{"compound": "strontium copper manganese telluride (SrCuMnTe3)", "space_group": "P21/m", "system": "(010) slab, 8.3-Å-thick slab", "method": "r2SCAN+rVV10", "E_vac − E_F [eV]": 4.6}
{"compound": "Rh-Ni compound Rh4Ni", "space_group": "Immm", "system": "(001) slab, 13.2-Å-thick slab", "method": "DFT-r2SCAN", "E_vac − E_F [eV]": 4.8}